Calculated properties

crystal; space group; system; theory; remark; result
silver subfluoride (Ag2F); P-3m1; C substituting for F, 11.1% C; DFT (PBEsol); -; density of states within about 0.4 eV of the Fermi level 0.241 states/eV per atom
BaTa3O6; R3m; -; r2SCAN meta-GGA; -; density of states within about 0.4 eV of the Fermi level 0.328 states/eV per atom
SnPt3S2Se6; P3m1; arsenic substitutional on selenium (site 6 of 6), 1/24 substitution; PBE+D3(BJ); -; density of states within about 0.4 eV of the Fermi level 0.212 states/eV per atom
layered perovskite Sr2VO4; -; bismuth substitutional on vanadium, 1/5 substitution; DFT (PBEsol); -; "density of states within about 0.4 eV of the Fermi level 0.267 states/eV per atom; spin polarisation near the Fermi level 66.84 %; net spin moment of the cell 2.909 μB; largest spin moment on one atom 0.510 μB"
GeSSe; P-3m1; hafnium substitutional on germanium (next to 6 S), 1/8 substitution; r2SCAN+D3(BJ); -; density of states within about 0.4 eV of the Fermi level 0.166 states/eV per atom
ordered Ta0.5Nb0.5C; P-3m1; antimony substitutional on niobium, 25% Sb-doped; SCAN; -; density of states within about 0.4 eV of the Fermi level 0.338 states/eV per atom
TiCoNiSi3; R3m; under -1% of biaxial strain in the (0001) plane (on the ordered crystal's own axes); LAK; doubtful; density of states within about 0.4 eV of the Fermi level 0.367 states/eV per atom
MgCuAs; P4/nmm; Ni substituting for Cu, 1 in 8; vdW-DF-cx; doubtful; density of states within about 0.4 eV of the Fermi level 0.165 states/eV per atom
La2GaAl2As; Imm2; neutral arsenic-on-gallium antisite defect, 30-atom host supercell; DFT (PBE); -; density of states within about 0.4 eV of the Fermi level 0.339 states/eV per atom
NaAlTe2; Amm2; Bi substituting for Te (4-fold site), 1 in 18; DFT-LDA; -; density of states within about 0.4 eV of the Fermi level 0.362 states/eV per atom
WNiSi; Amm2; gold substitutional on nickel (next to 6 Si), 25% Au-doped; DFT (PBEsol); -; density of states within about 0.4 eV of the Fermi level 0.619 states/eV per atom
Zr2V2GeSi; P4mm; -; r2SCAN+rVV10; -; density of states within about 0.4 eV of the Fermi level 0.474 states/eV per atom
W3Ge2Si4; I4/mmm; neutral Ge vacancy, 36-atom cell; DFT (PBEsol); -; density of states within about 0.4 eV of the Fermi level 0.287 states/eV per atom
VSiC2; P3m1; -; DFT (PBEsol); -; density of states within about 0.4 eV of the Fermi level 0.441 states/eV per atom
TaNb5As6; P-6m2; -; r2SCAN meta-GGA; -; density of states within about 0.4 eV of the Fermi level 0.242 states/eV per atom
WTaGeSi3; P4mm; -; DFT-LDA; -; density of states within about 0.4 eV of the Fermi level 0.241 states/eV per atom
NbReSi; P31m; -; optB88-vdW; -; density of states within about 0.4 eV of the Fermi level 0.570 states/eV per atom
NbWSe2Te2; P3m1; iodine substitutional on tellurium (next to 3 Nb), 1/8 substitution; vdW-DF; -; density of states within about 0.4 eV of the Fermi level 0.323 states/eV per atom
NbC; F-43m; neutral C vacancy, 32-atom cell; DFT (PBE); -; density of states within about 0.4 eV of the Fermi level 0.545 states/eV per atom
Ta4N5; I4/m; neutral nitrogen self-interstitial, 36-atom host supercell; TPSS; -; density of states within about 0.4 eV of the Fermi level 0.171 states/eV per atom
NbW2Mo; C2/m; neutral tungsten-site vacancy, 32-atom host supercell; DFT (PBE); -; density of states within about 0.4 eV of the Fermi level 0.612 states/eV per atom
C15 MgZn2; -; silver substitutional on zinc, 1/16 substitution; r2SCAN+rVV10; doubtful: the k-mesh, or the interpolation on it, may be too coarse; density of states within about 0.4 eV of the Fermi level 0.264 states/eV per atom
TiAu4; I4/m; vanadium substitutional on titanium, 25% V-doped; r2SCAN meta-GGA; -; "density of states within about 0.4 eV of the Fermi level 0.471 states/eV per atom; spin polarisation near the Fermi level 15.45 %; net spin moment of the cell 1.842 μB; largest spin moment on one atom 2.234 μB"
Mg3ZnN; R-3m; neutral nitrogen-site vacancy, 40-atom host supercell; DFT (PBE); doubtful; density of states within about 0.4 eV of the Fermi level 0.288 states/eV per atom
δ-MoN; P63mc; In substituting for Mo (site 1 of 2), 1 in 16; DFT (PBEsol); -; density of states within about 0.4 eV of the Fermi level 0.398 states/eV per atom
Co2NiSi6; P-3m1; Li substituting for Ni, 1 in 4; DFT (PBE); doubtful; density of states within about 0.4 eV of the Fermi level 0.233 states/eV per atom
NiPt3Si4; Pm; arsenic substitutional on silicon (next to 1 Ni, 5 Pt and 2 Si), 12.5% As-doped; DFT (PBEsol); -; density of states within about 0.4 eV of the Fermi level 0.310 states/eV per atom
ZrTiSe3Te; Pm; neutral Se vacancy (site 2 of 3), 24-atom cell; DFT-LDA; -; density of states within about 0.4 eV of the Fermi level 0.407 states/eV per atom
CoCu4; C2/m; nickel substitutional on copper (next to 2 Co and 10 Cu), 12.5% Ni-doped; DFT (PBEsol); -; "density of states within about 0.4 eV of the Fermi level 0.794 states/eV per atom; spin polarisation near the Fermi level -53.02 %; net spin moment of the cell 3.191 μB; largest spin moment on one atom 1.488 μB"
C11b NbSi2; I4/mmm; -; DFT-LDA; -; density of states within about 0.4 eV of the Fermi level 0.347 states/eV per atom
CoPd2NiGe4; Pm; -; DFT (PBEsol); -; density of states within about 0.4 eV of the Fermi level 0.326 states/eV per atom
YLuHf4Zr2; Pmm2; -; LAK; -; density of states within about 0.4 eV of the Fermi level 0.791 states/eV per atom